Calculated properties

shorted FeCAP made of (001)-oriented Pca21 Hf0.5Zr0.5O2 and (111)-oriented, nitrogen-terminated TiN electrodes, 8 cation planes thick, ordered alloy, rock-salt TiN strained to fit the film, abrupt single-domain model, polarization counted from cubic fluorite, with 1 O added for each outermost cation at its top interface, polarized away from the top interface, planes counted from the interface that the polarization points away from
functional: r2SCAN+rVV10
remark: not checked against measurements; an electrode reconstructed
DOS at the Fermi level in cation layer 7: 0.00021 per eV per cation
DOS at the Fermi level in cation layer 8: 0.0020 per eV per cation

Er-substituted polar orthorhombic HfO2 with Er on 6.25% of cation sites and 1.56% of the O sites vacant to compensate it, biaxially strained (-2%) (111) film, single Hf30Er2O63 SQS, coherent polarization reversal, O-crossing path through Pbcm (cation planes traversed)
functional: r2SCAN+rVV10
remark: 4f levels left out
transition-state cell volume normalised by the number of cation sites: 32.17 Å^3
theoretical band-gap energy (at the transition state): 3.69 eV

rearranged NH2/NH-terminated amorphous Si3N4 after adsorption of 3.4 HF/nm², periodic surface cell, 1.16 nm² in area
functional: RPBE//r2SCAN+rVV10
remark: a rebuilt layer, which a real surface needn't reach; one patch of a glass that a learned potential made; the starting surface has a lower form
change in the vacuum level from the unmodified surface, with potentials aligned deep in the slab: -0.14 eV

CH3O* + SiCl2* formation from SiCl2OCH3* on the (210) plane of HfSi with a terminating Si layer (unit cell edges b < c < a)
functional: harmonic transition-state theory on optB88-vdW//rev-vdW-DF2
remark: the same calculation in rev-vdW-DF2 missed its lab check on barriers
log10 of the forward rate coefficient in s⁻¹ at 200 °C: 7.3
log10 of the forward rate coefficient in s⁻¹ at 300 °C: 8.4
log10 of the forward rate coefficient in s⁻¹ at 400 °C: 9.1
log10(k_rev/s⁻¹) at 300 °C, per site at unit coverages: 8.2

amorphous Ta2O5 with 4.7 OH per nm², Cl atom (in Cl3Ti; bonded to Ti; accepting an H bond from O; one of 3 alike) of the adsorbed product of the step O-H* + TiCl4 → O-TiCl3* + HCl, coverage 0.79 per nm²
functional: r2SCAN on r2SCAN+rVV10 geometries
remark: one small patch, and a learned potential made the glass; the surface is metastable, as it has a lower form; the product may have lower forms
ground-state q_Bader(Cl): -0.58 e
Q_Bader of Cl (final state, incl. core-hole charge): 0.07 e
number of electrons gained by the adsorbate on core-hole formation from Bader analysis, which overestimates the charge transfer: 0.23
difference between the highest and lowest initial-state Cl 2p3/2 shifts of like atoms: 0.45 eV

orthorhombic TiSi in Pnma, orthorhombic, Cd replacing Si, chemical potentials bounded by the elemental phases or spontaneous vacancy formation, competing compounds not considered
functional: PBEsol on r2SCAN geometries
remark: not checked against measurements
Cd impurity formation energy in the Ti-rich limit, referenced to bulk Cd: 0.99 eV
Cd impurity formation energy in the Si-rich limit, referenced to bulk Cd: 2.69 eV

GaP, H interstitial, net magnetization 0 μB (q = +1), 1 μB (q = 0), metastable geometry for q = 0
functional: HISS
remark: one charge is never the lowest (negative U); this method missed its lab check
charge-state transition level (+/0) referenced to the VBM: 2.01 eV
charge-state transition level (+/0) under the CBM: 0.53 eV

Mo(CH3NCH2)* dissociation to Mo* + CH3NCH2* on the Si-terminated (110) surface of Mo3Si with a precoverage of 17.7 Si per nm², slab area 1.35 × 10⁻¹⁴ cm² per cell
functional: harmonic transition-state theory on optB88-vdW//rev-vdW-DF2
remark: the same calculation in rev-vdW-DF2 missed its lab check on clean surfaces' barriers; the surface itself rearranges; the barrier may be too high, as the path starts above the reactants' lowest state; the search may have missed a lower arrangement of the layer; only an estimate, as no saddle converged
log10 of the forward rate coefficient in s⁻¹ at 200 °C: -3.2
log10 of the forward rate coefficient in s⁻¹ at 300 °C: -0.2
log10 of the forward rate coefficient in s⁻¹ at 400 °C: 1.9

clean In0.5Ga0.5As(110) slab, surface Ga atom (bonded to 3 As, and to O of the adsorbate; 0.5 Å below the adsorbate-free surface's top heavy atom) beside intact adsorbed hexafluoroacetylacetone (enol), 0.69 nm⁻² coverage
functional: PBEsol ΔSCF on r2SCAN+rVV10 geometries
remark: its lab check passed, but had no case like this; the alloy is an ordered stand-in
XPS chemical shift of Ga 2p3/2 from the substrate component: -0.19 eV

amorphous ternary oxide containing indium and gallium in a mole ratio of 1 to 2, O atom (bonded to 2 In and 1 Ga at 1.84 to 2.09 Å), pristine, quenched model 8
functional: HSE06 on r2SCAN geometries
remark: such values missed their lab check; a learned potential made the glass
¹⁷O C_Q: -4.86 MHz

niobium cluster (n = 3) on a monolayer WS2 support, best structure from the search, no reaction with the substrate
functional: r2SCAN+rVV10
remark: this method missed its lab check
energy per metal atom referenced to the bulk phase of the metal: 3.01 eV
E_bind per atom, free-atom reference (positive = stable): 3.75 eV

θ-Al2O3 in C2/m, monoclinic, Mg replacing Al, Al site with O coordination number 6 and average bond distance 1.93 Å, supercell moment 1 μB for charge 0, 0 μB for charge -1
functional: HSE06
remark: such values missed their lab check
ħΩ (charge 0, 0/-1 configuration coordinate): 49 meV
E(q = -1, R_eq of q = 0) − E(q = -1, R_eq of q = -1): 1.36 eV
Huang–Rhys factor in charge state -1, starting from the geometry of charge state 0: 20
ħΩ (charge -1, 0/-1 configuration coordinate): 61 meV
emission FWHM at 0 K for electron capture in charge state 0: 0.76 eV

W/o-ZrO2/W stack in short circuit ((001)-oriented Pca2_1 film, (110)-oriented metal), 8-cation-plane slab, bcc W in-plane strained to the film, sharp interfaces, single domain, polarization measured from the cubic fluorite phase, top interface carrying 1/2 fewer O and 1/2 extra F per outermost cation, P toward the top interface
functional: PBEsol on r2SCAN+rVV10 geometries
remark: not checked against measurements
internal electric field along the film normal (positive along the polarization): -0.2 MV/cm

elementary step IrCl(CO)3* → Ir(CO)3* + Cl* on the Ir-precovered (19.1 per nm²) Si-terminated IrSi(011) surface, axes b < a < c, slab area 1.57 × 10⁻¹⁴ cm² per cell
functional: optB88-vdW//rev-vdW-DF2
remark: the same calculation in rev-vdW-DF2 missed its lab check on clean surfaces' barriers
E_a,app (from the gas-phase reactant): -3.33 eV

perovskite PbTiO3:Zr (1 Zr_Ti per 8 f.u.), sp. gr. P4mm, zero applied stress
functional: PBEsol
remark: not checked against measurements; functionals give different forms of the perovskite cell
lowest zone-center optical phonon frequency of the 40-atom cell without LO-TO splitting: 48 cm-1
frequency of the hardest optical Γ mode in the 40-atom cell with no LO-TO correction: 827 cm-1

amorphous indium gallium zinc oxide (In:Ga:Zn = 10:1:1 in atomic ratio) with interstitial oxygen, where, in charge state 0, a peroxide bond joins an O lying 2.23 and 2.25 Å from two In atoms to an O lying 1.97 Å from Zn and 2.26 and 2.41 Å from two In atoms
functional: r2SCAN
remark: a learned potential made the glass; not checked against measurements, and a related check on crystals missed; a single hole may be bound too weakly; one site in one model
effective Hubbard correlation energy U of the defect: -0.18 eV

bixbyite In2O3 in Ia-3, cubic, Ga replacing In neighboring Mg replacing In, charge 0, spin 1/2, on the In site with 6 O at a mean 2.18 Å and the In site with 6 O at a mean 2.19 Å, about C1 symmetry, nucleus: O with 1 Ga at 2.15 Å, 1 Mg at 2.15 Å and 1 In at 2.33 Å, with the most spin
functional: DD-PBE0 on HSE06 geometries
remark: a lower, rearranged state exists
¹⁷O isotropic hyperfine coupling constant: -47.5 MHz
axial component of the ¹⁷O hyperfine tensor, (A∥ − A_iso)/2: -114 MHz
¹⁷O quadrupole coupling constant: -13.0 MHz
∫(ρ↑ − ρ↓) dV over the atom's Voronoi cell: 0.764 electrons

surface step Ir(cyclo[CH2CH2CHCHCH2CHCHCH])(C5H4Et)* → Ir(C5H4Et)* + cyclo[CH2CH2CHCHCH2CHCHCH]* on Ir(100)
functional: harmonic transition-state theory on RPBE//rev-vdW-DF2
remark: DFT didn't follow the whole path
log10(k_rev/s⁻¹) at 300 °C, per site at unit coverages: -14.0

a Si vacancy near the interface of Al2O3 on Si(001), 8.6 Å into the Si from interface 2, the lower (001) face of Si against Al2O3, at a site bonded to 4 Si, Fermi level at the VBM of Si, against Si
functional: HSE06
remark: one site in one model; a nearby site is lower; a lower state of another sort isn't counted; not converged with the cell's size; not checked against measurements
defect formation energy in charge state -2: 5.83 eV

cubic GaAs in F-43m, cubic, Ga-site Fe at the Ga core of the 90° Lomer dislocation, Burgers vector 1/2⟨110⟩, line along ⟨110⟩, glide plane (001), core structure: 5/7 ring, one defect per 16.0 Å of line
functional: HSE06 on r2SCAN geometries
remark: not checked against measurements; includes the potential of a charged line, which depends on the cell; the crystal between the cell's cores is strongly sheared
Fermi level above the bulk VBM at which the defect at the core changes between charge states 0 and -1: 0.41 eV

polar orthorhombic (Pca21) Hf0.5Zr0.5O2 with Y on 12.5% of the cation sites and F on 6.25% of the anion sites, stress-free, one quasi-random Hf14Zr14Y4O60F4 cell
functional: r2SCAN+rVV10
effective coordination number of yttrium: 6.9
average bond length l_av of Y: 2.258 angstrom
effective coordination number of hafnium: 6.7
average bond length l_av of Hf: 2.132 angstrom
effective coordination number of zirconium: 6.6
average bond length l_av of Zr: 2.145 angstrom

the aqueous cleavage of the Ga-O bond of Ga(OH)2(H2O)-OSi(OH)3 (a cluster model of a silicate of Ga) by acid hydrolysis with H3O⁺, 3 further explicit waters, etchant at 1 mol/L, hydrolysis
functional: PBE0-D3(BJ)/SMD//B3LYP-D4
remark: this method missed its lab check; the metal has fewer neighbors than in many solids, so may react far more easily than its film; the metal may hold too few waters; ωB97M-V's barriers on metals are below measured ones; forms with a further bridge, which can be much lower, were left out
largest free energy barrier at 25 °C measured from the reactants or any preceding minimum: 21.2 kJ/mol
log10 of the pseudo-first-order Eyring rate constant per bond in s⁻¹ at 25 °C and 1 mol/L etchant: 9.1

Cu thermal ALD on the Cu(111) surface with Cu(acac)2 as the precursor and CH3CH2OH as the co-reactant, doses: 10 Pa for 2 s then 100 Pa for 10 s, with 5 s purges, acac: acetylacetonate
functional: a mean-field microkinetic model on optB88-vdW//rev-vdW-DF2 (worse than guessing on published processes)
remark: this model missed its lab check; the precursor already loosens a ligand as it lands; the model has no sink for the precursor's carbon, so any that stays limits growth; self-limited growth, with solid C favoured
net growth per cycle of copper at a deposition temperature of 400 °C: 2.3 atoms/nm²

adjacent Mn-on-W and O-on-Se substitution pair in suspended monolayer 2H-WSe2
functional: HSE06
remark: a hybrid suits the metal reservoir poorly; a lower bound, as the guest's own compounds aren't counted; not checked against measurements
E_f(q=0) (W-rich, Mn referenced to α-Mn, O referenced to O2 gas): -0.56 eV
E_f(q=0) (Se-rich, Mn referenced to α-Mn, O referenced to O2 gas): -1.53 eV